## oxygen vacancy (V_O) close to the interface between amorphous SiO2 and amorphous InGaZnO4 (model 2), at a depth of 4.4 Å in amorphous InGaZnO4 from interface 2, with 1 Ga, 1 In and 1 Zn nearest neighbors, EF = E_VBM of a-InGaZnO4, relative to molecular O2
hybrid DFT (HSE06) results
remark: one site in one model; not checked against measurements
defect formation energy E_f for q = 0: 3.41 eV

## CCHCH2CCCH2CH2CHO on Ru(0001)
r2SCAN+rVV10//rev-vdW-DF2 results
remark: the same calculation in rev-vdW-DF2 missed its lab check
ΔEf (vs. CH4(g), H2O(g), H2(g)): 7.13 eV